## ordered Hf0.5Zr0.5S3 (Pm)
DFT-LDA results
energy of mixing from HfS3 and ZrS3 in the P21/m structure: 0.347 meV/atom